| crystal | symmetry | method | result |
|---|---|---|---|
| orthorhombic Si$_7$C | Pmm2 | r2SCAN meta-GGA | mean atomic volume 17 Å3/atom |
| monoclinic ordered Zr$_{0.5}$Ti$_{0.5}$SeTe | P2/m | HSE06+D3(BJ) | near-Fermi-level density of states (DOS, window half-width ≈ 0.2 eV) 0.163 states/eV per atom; Voigt–Reuss–Hill shear modulus 29.69 GPa; VRH-averaged elastic modulus E 70.73 GPa; VRH Poisson's ratio 0.191 |